Computed values

trigonal Cr₈TiHf₃ (P3m1, #156) / DFT-r2SCAN / mean Bader effective charge Q_B of Hf 1.22 e / mean Bader effective charge Q_B of Ti 1.25 e / mean Bader effective charge Q_B of Cr -0.62 e
monoclinic MgPbCa₂Te₄ (P2/m, #10) / r²SCAN+SOC / valence-band spin splitting 0.00 meV / valence-band spin-splitting coefficient α 0.00 eV Å / spin-orbit-induced spin splitting in the conduction band 0.00 meV / k-linear conduction-band spin-splitting coefficient 0.00 eV Å